We ran TASK on AuFr4Br3 [Cmmm] and found that its median energy of the optical transitions is 11.45 eV.
When alpha′-Ag3In [Pm-3m] (+2.4% uniaxial strain along [110], other dimensions held) is calculated with hybrid DFT (HSE06), the density of states within about 0.2 eV of the Fermi level is 0.250 states/eV per atom and the mean Fermi velocity is 14.50 10⁵ m/s.